[HSE] diamond cubic Si, complex formed by substitutional zinc and substitutional carbon (Zn_Si–C_Si), charge -1, spin 1/2, about Cs symmetry, nucleus: Si with 4 Si at 2.36 to 2.38 Å, 2.37 Å from the atom with the most spin, mean of 2 alike: net spin within the atom's Voronoi cell = 0.049 electrons, site-projected net spin of s character (PAW sphere) = 0.003 electrons, l = 1 component of the spin population in the atom's PAW sphere = 0.017 electrons, atomic d spin population ρ_d (PAW sphere) = 0.003 electrons